When non-crystalline Se₀.₅Ge₀.₂₇S₀.₂₃ is calculated with r2SCAN meta-GGA (remark: a learned potential made the glass), the static dielectric constant ε0 is 6.916.
We ran r2SCAN meta-GGA on non-crystalline zirconium silicon yttrium oxynitride (Zr₀.₅₁Si₀.₃₆Y₀.₁₃O₀.₈₅N₀.₇₂₄) (remark: a learned potential made the glass) and found that its static dielectric constant ε0 is 20.910.
We ran r2SCAN meta-GGA on non-crystalline Ta₀.₆₁Al₀.₃₉O₂.₁₁ (remark: a learned potential made the glass) and found that its static dielectric constant ε0 is 13.495.
We ran r2SCAN meta-GGA on non-crystalline Se₀.₆₁Ge₀.₃₉ (remark: a learned potential made the glass) and found that its static dielectric constant ε0 is 12.905.
When non-crystalline S₀.₆₈Te₀.₁₇Ge₀.₁₅ is calculated with r2SCAN meta-GGA (remark: a learned potential made the glass), the static dielectric constant ε0 is 8.095.
We ran r2SCAN meta-GGA on non-crystalline Hf₀.₅₂Ta₀.₂₇Al₀.₂₁O₂.₀₃ (remark: a learned potential made the glass) and found that its static dielectric constant ε0 is 17.233.
We ran r2SCAN meta-GGA on non-crystalline C-Si (44 at.% Si, balance C, density 2.299 g/cm³) (remark: a learned potential made the glass) and found that its static dielectric constant ε0 is 11.399.
When non-crystalline yttrium hafnium aluminum oxynitride (Y₀.₇₃Hf₀.₂₁Al₀.₀₆O₀.₈₀₃N₀.₅₃₅) is calculated with r2SCAN meta-GGA (remark: a learned potential made the glass), the static dielectric constant ε0 is 21.739.
When non-crystalline Si₄N₃H₃ (density 2.287 g/cm³) is calculated with r2SCAN meta-GGA (remark: a learned potential made the glass), the static dielectric constant ε0 is 7.768.
When amorphous Si51Al49 oxynitride with 6% N is calculated with r2SCAN meta-GGA (remark: a learned potential made the glass), the static dielectric constant ε0 is 5.706.
When non-crystalline Si₀.₆Al₀.₄O₁.₈ is calculated with r2SCAN meta-GGA (remark: a learned potential made the glass), the static dielectric constant ε0 is 4.720.
We ran r2SCAN meta-GGA on non-crystalline Al₀.₇₄B₀.₁₂Ti₀.₀₉Ca₀.₀₅O₁.₅₂ (remark: a learned potential made the glass) and found that its static dielectric constant ε0 is 9.040.
We ran r2SCAN meta-GGA on non-crystalline Hf₀.₃₅Ta₀.₂₄Si₀.₂₂La₀.₁₉O₂.₀₂ (remark: a learned potential made the glass) and found that its static dielectric constant ε0 is 15.626.
When non-crystalline Si₀.₅₆Li₀.₂₉Y₀.₁₅O₁.₄₉ is calculated with r2SCAN meta-GGA (remark: a learned potential made the glass), the static dielectric constant ε0 is 7.268.
When non-crystalline ZnInOx (Zn:In = 63:37) is calculated with r2SCAN meta-GGA (remark: a learned potential made the glass), the static dielectric constant ε0 is 13.276.
We ran r2SCAN meta-GGA on amorphous Al67Y33 oxynitride with 28% N (remark: a learned potential made the glass) and found that its static dielectric constant ε0 is 13.627.
We ran r2SCAN meta-GGA on amorphous Si62B32Sr6 oxide (remark: a learned potential made the glass) and found that its static dielectric constant ε0 is 4.393.
When non-crystalline Al₀.₇₈Ti₀.₂₂Ox is calculated with r2SCAN meta-GGA (remark: a learned potential made the glass), the static dielectric constant ε0 is 11.802.
We ran r2SCAN meta-GGA on amorphous Si64Al36 oxide (remark: a learned potential made the glass) and found that its static dielectric constant ε0 is 4.950.
We ran r2SCAN meta-GGA on non-crystalline hafnium zirconium oxynitride (Hf₀.₈₆Zr₀.₁₄O₁.₈₂₅N₀.₁₁₇) (remark: a learned potential made the glass) and found that its static dielectric constant ε0 is 20.226.
When non-crystalline Se₀.₅₁As₀.₄In₀.₀₉ is calculated with r2SCAN meta-GGA (remark: a learned potential made the glass), the static dielectric constant ε0 is 13.501.
We ran r2SCAN meta-GGA on non-crystalline lanthanum zirconium oxynitride (La₀.₅₇Zr₀.₄₃O₀.₈₅₈N₀.₅₇₂) (remark: a learned potential made the glass) and found that its static dielectric constant ε0 is 29.005.
When non-crystalline InGaSnOx (In:Ga:Sn = 43:39:18) is calculated with r2SCAN meta-GGA (remark: a learned potential made the glass), the static dielectric constant ε0 is 14.096.
We ran r2SCAN meta-GGA on non-crystalline silicon aluminum oxynitride (Si₀.₇₅Al₀.₂₅O₀.₄₀₁N₀.₉₈₂) (remark: a learned potential made the glass) and found that its static dielectric constant ε0 is 8.152.